We ran r²SCAN+rVV10 on a (310)-oriented ZnCd3Te4 surface [P-43m] (remark: perhaps lowered by a distortion) and found that its E_surf is 0.49 J/m2.
We ran r²SCAN+rVV10 on CoSb2Te5 [P3] and found that its atomic volume is 29.9 A^3/atom.